{"formula": "gaseous dmap", "case": "name: 1-dimethylamino-2-propoxyl radical", "xc": "ωB97M-V//ωB97X-D3(BJ)", "O 2p share of the extra electron's orbital in the relaxed anion [%]": 78, "C 2p share of the extra electron's orbital in the relaxed anion [%]": 14, "root-mean-square radius of the extra electron's orbital in the relaxed anion [Å]": 1.5}
{"formula": "gaseous OsO4", "case": "name: osmium tetroxide", "xc": "ωB97M-V//ωB97X-D3(BJ)", "O 2p share of the extra electron's orbital in the relaxed anion [%]": 55, "Os 5d share of the extra electron's orbital in the relaxed anion [%]": 41, "root-mean-square radius of the extra electron's orbital in the relaxed anion [Å]": 1.6}
{"formula": "gaseous Sn(OMe)4", "case": "name: tetramethoxotin", "xc": "ωB97M-V//ωB97X-D3(BJ)", "O 2p share of the extra electron's orbital in the relaxed anion [%]": 34, "Sn 5s share of the extra electron's orbital in the relaxed anion [%]": 28, "Sn 5p share of the extra electron's orbital in the relaxed anion [%]": 24, "C 2p share of the extra electron's orbital in the relaxed anion [%]": 4, "root-mean-square radius of the extra electron's orbital in the relaxed anion [Å]": 2.0}
{"formula": "gaseous CH2FO", "case": "name: fluoromethoxy radical", "xc": "ωB97M-V//ωB97X-D3(BJ)", "O 2p share of the extra electron's orbital in the relaxed anion [%]": 75, "H 1s share of the extra electron's orbital in the relaxed anion [%]": 20, "root-mean-square radius of the extra electron's orbital in the relaxed anion [Å]": 1.3}
{"formula": "gaseous IO", "case": "name: iodine monoxide", "xc": "ωB97M-V//ωB97X-D3(BJ)", "O 2p share of the extra electron's orbital in the relaxed anion [%]": 70, "I 5p share of the extra electron's orbital in the relaxed anion [%]": 27, "root-mean-square radius of the extra electron's orbital in the relaxed anion [Å]": 1.6}
{"formula": "gaseous TeOF3", "case": "name: trifluorooxotellurium", "xc": "ωB97M-V//ωB97X-D3(BJ)", "O 2p share of the extra electron's orbital in the relaxed anion [%]": 58, "F 2p share of the extra electron's orbital in the relaxed anion [%]": 19, "Te 5s share of the extra electron's orbital in the relaxed anion [%]": 11, "Te 5p share of the extra electron's orbital in the relaxed anion [%]": 9, "root-mean-square radius of the extra electron's orbital in the relaxed anion [Å]": 1.7}
{"formula": "gaseous OtBu", "case": "name: tert-butoxyl radical", "xc": "ωB97M-V//ωB97X-D3(BJ)", "O 2p share of the extra electron's orbital in the relaxed anion [%]": 81, "C 2p share of the extra electron's orbital in the relaxed anion [%]": 11, "root-mean-square radius of the extra electron's orbital in the relaxed anion [Å]": 1.4}
{"formula": "gaseous MnO(OH)", "case": "name: hydroxooxomanganese", "xc": "ωB97M-V//ωB97X-D3(BJ)", "O 2p share of the extra electron's orbital in the relaxed anion [%]": 82, "Mn 3d share of the extra electron's orbital in the relaxed anion [%]": 12, "share of the extra electron's orbital in the relaxed anion that lies outside the free atoms' occupied shells [%]": 6, "root-mean-square radius of the extra electron's orbital in the relaxed anion [Å]": 1.3}
{"formula": "gaseous SnOBr2", "case": "name: dibromooxotin", "xc": "ωB97M-V//ωB97X-D3(BJ)", "O 2p share of the extra electron's orbital in the relaxed anion [%]": 67, "Sn 5s share of the extra electron's orbital in the relaxed anion [%]": 12, "Br 4p share of the extra electron's orbital in the relaxed anion [%]": 11, "Sn 5p share of the extra electron's orbital in the relaxed anion [%]": 6, "root-mean-square radius of the extra electron's orbital in the relaxed anion [Å]": 1.9}
{"formula": "gaseous SeO2F", "case": "name: fluorodioxoselenium", "xc": "ωB97M-V//ωB97X-D3(BJ)", "O 2p share of the extra electron's orbital in the relaxed anion [%]": 70, "Se 4p share of the extra electron's orbital in the relaxed anion [%]": 10, "Se 4s share of the extra electron's orbital in the relaxed anion [%]": 10, "F 2p share of the extra electron's orbital in the relaxed anion [%]": 5, "share of the extra electron's orbital in the relaxed anion that lies outside the free atoms' occupied shells [%]": 5, "root-mean-square radius of the extra electron's orbital in the relaxed anion [Å]": 1.7}